Computed values

Crystal, Symmetry, Case, Functional, Remark, Result, experiment
Pr3Sc2Ga3O12 garnet, -, -, HSE06, 4f levels left out, calculated least direct gap 4.94 eV, -
BiInTe3, "R3m, No. 160", -, HSE06+D3, -, energy of formation -0.30 eV/atom, -
HgSbO3, P-31m, -, r2SCAN+rVV10, -, energy of formation -1.21 eV/atom, -
Ti5TaGeSb, "Pmm2, No. 25", -, r²SCAN, -, net moment 0.55 μB/atom, -
NaPt2H6, P4/mmm, -, r2SCAN with the coupling to phonons, -, Sommerfeld coefficient γ in r2SCAN 3.30 mJ/(mol K²), -
KCaBi, "Pnma, No. 62", -, r²SCAN, -, net moment 0.00 μB/atom, -
Sr2Pd2N, "Pmmm, No. 47", -, r²SCAN, -, largest atomic moment 0.06 μB; magnetisation 0.02 T; size of the spin polarisation at Fermi level 10 %, -
K2NaInP2, "Ibam, No. 72", -, "r2SCAN, of the electrons alone", -, refractive index 2.421, -
Na3SbSe3, P213, -, r²SCAN, -, volume 26.1 Å³/atom, -
BiAuO2, "R-3m, No. 166", -, r2SCAN+rVV10, -, volume 18.2 Å³/atom, -
SrPdH3, Pm-3m, -, PBEsol with the coupling to phonons, -, Sommerfeld coefficient γ 2.04 mJ/(mol K²), -
Bi2GeTe4, R-3m, -, HSE06, -, calculated least direct gap 0.90 eV, band gap = 0.18 eV
Cs2PdI2Br4, I4/mmm, -, r2SCAN+rVV10, -, calculated band gap 0.64 eV, -
RbAlSiTe4, "C2/c, No. 15", -, r2SCAN+rVV10, -, density 3.82 g/cm³; energy above competing phases 70 meV/atom; cohesive energy 3.31 eV/atom, -
zincblende AlSb, -, -, r2SCAN+rVV10, -, "lowest optical vibration at Γ 317 cm⁻¹; highest vibration at Γ, with the longitudinal shift 337 cm⁻¹; mean frequency of the polar vibrations 317 cm⁻¹", -
NbRh3, "Pm-3m, No. 221", -, r²SCAN, -, energy of formation -0.57 eV/atom, -
Au2Sb4Te3, "P-3m1, No. 164", "wavelength: 633, thickness: 10", "PBEsol, for the best-conducting or the mean polarisation", -, energy of the lowest plasmon for the best-conducting or the mean polarisation 16.65 eV, -
PtCd, P4/mmm, -, r²SCAN, -, energy of formation -0.40 eV/atom, -
Cs2NaInF6, "Fm-3m, No. 225", -, "HSE06, of the electrons alone, at long wavelengths", -, birefringence 0.000; refractive index 1.470, -
PdHgCd2, "I4/mmm, No. 139", -, r²SCAN, -, net moment 0.00 μB/atom, -
RbZn2PPo, I4mm, -, r²SCAN, -, net moment 0.00 μB/atom, -
K2CaGe2Te2O12, "C2/m, No. 12", -, HSE06+D3, -, calculated least direct gap 3.26 eV; density 4.74 g/cm³; energy above competing phases 171 meV/atom, -
Ni6GeTe2, I4mm, -, r²SCAN, -, volume 14.4 Å³/atom, -
InTe-II, -, -, PBEsol, -, logarithmic mean energy of the phonons that couple 8.4 meV; London penetration depth without defects 37 nm; coherence length without defects 561 nm; spread of the superconducting gap over the Fermi surface 29 %; product of λ and the phonons' mean square energy 61 meV²; depairing current density without defects 13 MA/cm², -